Computed values

DFT-r2SCAN gives a near-interface Ga vacancy with 2 added H in an amorphous SiO2/amorphous InGaZnO4 stack (2.6 Å into the amorphous InGaZnO4 from interface 1) (remark: one site in one model; the defect moves or rebonds away from this site; includes a wider rearrangement of the stack; not checked against measurements) a BE (positive if bound) vs. 2 separate interstitial H 6.0 Å into a-InGaZnO4, E_F set at the a-InGaZnO4 VBM of 0.43 eV.